We ran r²SCAN+rVV10//rev-vdW-DF2 on the Si2Cl6* → SiCl2SiCl3* + Cl* step on Si-terminated NbSi2(10-12) at a CH3O precoverage of 3.9 nm⁻² (1.53 nm² cell) (remark: the same calculation in rev-vdW-DF2 missed its lab check on clean surfaces' barriers; the surface itself rearranges; the layer rearranges into a higher form than its reference, and a lower one may exist; an adsorbed state may be short-lived) and found that its activation barrier from the adsorbed reactant is 0.65 eV.